DFT results

Q: What does HLE16 give for SrCuNiF$_6$ (C2, no. 5)?
A: The largest atomic spin magnetic moment is 1.651 Bohr magnetons.